- rhombohedral La2YAlO6 (space group R-3): DFT (PBEsol) V/N 12.9 Å^3/atom
- tetragonal Ca8Cu3Ag (space group P422): PET-MAD-S 1.6 (machine-learned potential) bulk modulus K 30 GPa